Computed values

At the r2SCAN level, CaEuPb2 [P4/mmm] shows a mean Bader charge (Ca) of 1.32 e, a mean Bader charge (Eu) of 1.17 e and a mean Bader charge (Pb) of -1.24 e.
At the r2SCAN level, orthorhombic YFeAl [Imma] shows a states at the Fermi level per eV per atom of its element (Y 4d) of 0.52, a states at the Fermi level per eV per atom of its element (Fe 3d) of 0.68 and a states at the Fermi level per eV per atom of its element (Al 3p) of 0.26.
According to r2SCAN, Hf3Fe2Ag [P4/mmm] has an elastic constant (C11) of 224 GPa, an elastic constant (C12) of 77.0 GPa, an elastic constant (C13) of 95.2 GPa, an elastic constant (C33) of 203 GPa, an elastic constant (C44) of 54.0 GPa and an elastic constant (C66) of 48.2 GPa.
According to r2SCAN, tetragonal La2Pt3ZnAl4 [P-4m2] has a mean Bader basin volume (La) of 21.5 Å³, a mean Bader basin volume (Pt) of 33.1 Å³, a mean Bader basin volume (Zn) of 19.7 Å³ and a mean Bader basin volume (Al) of 8.6 Å³.
At the r2SCAN level, monoclinic MnPaP2N6 [C2/c] shows a net moment of 0.00 μB per atom.
According to r2SCAN, monoclinic Zr3GaAl3 [C2/m] has an interband ε2 (3 eV) of 14 and an interband ε2 (5 eV) of 12.
At the r2SCAN level, monoclinic RbH5P2O8 [C2/c] shows an electron mass (at 6° from [101]) of 0.55 m_e and an electron mass (across that direction) of 0.51 m_e.
According to r2SCAN+rVV10 shifted to the HSE06 gap, triclinic C11H10Cl2N2NiO [P-1] has a refractive index at 589 nm (at 33° from b) of 1.69, a refractive index at 589 nm (at 40° from c) of 1.92 and a refractive index at 589 nm (at 56° from c) of 1.96.
At the r2SCAN level, Ca2Rh2GeSi [P4mm] shows an energy of formation of -0.86 eV per atom.
According to r2SCAN, hexagonal BaAg4Al6 [P-6m2] has a states at the Fermi level per eV per atom of its element (Ba 5d) of 0.38, a states at the Fermi level per eV per atom of its element (Ag 4d) of 0.039 and a states at the Fermi level per eV per atom of its element (Al 3p) of 0.25.
According to r2SCAN, Mg2Co3MnS8 [R-3m] has a bulk modulus of 93 GPa.
At the r2SCAN+rVV10 level, BaYAuSeS2 [Cmcm] shows a volume of 25.0 Å³ per atom.
According to r2SCAN+rVV10, C26H6F10N2 [P-1] has a hole mass (at 18° from [111]) of 3.5 m_e, a hole mass (at 10° from [01−1]) of 5.2 m_e and a hole mass (at 16° from the normal to the bc plane) of 12 m_e.
At the r2SCAN level, tetragonal NaLi2AsS4 [I-42m] shows a field gradient Vzz (Na) of 0.58 ×10²¹ V/m², a field gradient's asymmetry (Na) of 0.00, a quadrupole coupling size (Na) of 1.46 MHz, a highest NQR line (Na) of 0.731 MHz, a field gradient Vzz (Li) of 0.123 ×10²¹ V/m² and a field gradient's asymmetry (Li) of 0.00.
According to r2SCAN+rVV10, Rb2AgTaTe4 [Fddd] has a mean Bader basin volume (Rb) of 30.5 Å³, a mean Bader basin volume (Ag) of 24.1 Å³, a mean Bader basin volume (Ta) of 18.4 Å³ and a mean Bader basin volume (Te) of 49.1 Å³.
According to r2SCAN, tetragonal CrFe14Al [P4/mmm] has a volume of 11.9 Å³ per atom.